- the gas-phase dissociative electron attachment e⁻ + GeHMe2 → GeHMe⁻ + CH3: ωB97M-V//ωB97X-D3(BJ) (remark: not checked against measurements) thermodynamic threshold energy at 0 K 1.37 eV
- NbCl + F⁻ channel of DEA to gaseous NbFCl: ωB97M-V//ωB97X-D3(BJ) (remark: not checked against measurements) thermodynamic threshold energy at 0 K 3.10 eV
- gas-phase dissociative electron attachment e⁻ + BHMe → BH⁻ + CH3: ωB97M-V//ωB97X-D3(BJ) (remark: not checked against measurements) thermodynamic threshold energy at 0 K 3.43 eV
- the gas-phase dissociative electron attachment e⁻ + La(iPrCp) → La + iPrCp⁻: PBE0-D3(BJ)//ωB97X-D3(BJ) (remark: not checked against measurements; a ground state's spin is unsure; an atom's spin-orbit lowering may be too small) thermodynamic threshold energy at 0 K 2.38 eV
- TaI⁻ + O dissociation channel of electron attachment to an isolated TaOI molecule: CCSD(T)//ωB97X-D3(BJ) (remark: not checked against measurements; a ground state's spin is unsure) thermodynamic threshold energy at 0 K 6.51 eV
- the gas-phase dissociative electron attachment e⁻ + ZnMe(nBu) → Zn(nBu)⁻ + CH3: ωB97M-V//ωB97X-D3(BJ) (remark: not checked against measurements) thermodynamic threshold energy at 0 K 2.34 eV
- gas-phase dissociative ionization e⁻ + TiF4(PMe3) → TiF3(PMe3)⁺ + F + 2 e⁻: B2GP-PLYP-D3(BJ)//ωB97X-D3(BJ) (remark: not checked against measurements) thermodynamic threshold energy at 0 K 11.81 eV
- electron-impact fragmentation of Ni(PF3)3 gas into the positive ion Ni(PF3)2⁺ and the negative ion PF3⁻: PBE0-D3(BJ)//ωB97X-D3(BJ) (remark: not checked against measurements; the double hybrid and the other functionals disagree) thermodynamic threshold energy at 0 K 9.01 eV
- gas-phase electron-impact dissociative ionization e + CoF2(OH) → CoF(OH)⁺ + F + 2e: PBE0-D3(BJ)//ωB97X-D3(BJ) (remark: not checked against measurements) thermodynamic threshold energy at 0 K 13.14 eV
- gas-phase dissociative ionization e⁻ + Co(MeCp)(CO)2 → Co(MeCp)(CO) + CO⁺ + 2 e⁻: r²SCAN-D4//ωB97X-D3(BJ) (remark: not checked against measurements; the double hybrid and the other functionals disagree) thermodynamic threshold energy at 0 K 15.84 eV
- the gas-phase ion-pair formation e⁻ + SiMe2(NHSiMe3) → SiMe2⁻ + NHSiMe3⁺ (rearranged) + e⁻: B2GP-PLYP-D3(BJ)//ωB97X-D3(BJ) (remark: not checked against measurements) thermodynamic threshold energy at 0 K 8.98 eV
- gas-phase dissociative electron attachment e⁻ + Zn(OH)(acac) → Zn(acac)⁻ + OH, acac: acetylacetonato: r²SCAN-D4//ωB97X-D3(BJ) (remark: not checked against measurements) thermodynamic threshold energy at 0 K 2.82 eV
- gas-phase SiH3⁺ formation via e⁻ + Se(SiH3)2 → Se(SiH3) + SiH3⁺ + 2e⁻: ωB97M-V//ωB97X-D3(BJ) (remark: not checked against measurements) thermodynamic threshold energy at 0 K 11.23 eV
- gas-phase CO⁺ formation via e⁻ + MoBr(CO)2 → MoBr(CO) + CO⁺ + 2e⁻: CCSD(T)//ωB97X-D3(BJ) (remark: not checked against measurements; a ground state's spin is unsure) thermodynamic threshold energy at 0 K 15.22 eV
- Br⁺ fragment ion production via e⁻ + CFClBr2 → CFClBr + Br⁺ + 2e⁻ in the gas phase: CCSD(T)//ωB97X-D3(BJ) thermodynamic threshold energy at 0 K 14.18 eV
- the gas-phase dissociative electron attachment e⁻ + PbS2 → PbS + S⁻: r²SCAN-D4//ωB97X-D3(BJ) (remark: not checked against measurements) thermodynamic threshold energy at 0 K -0.21 eV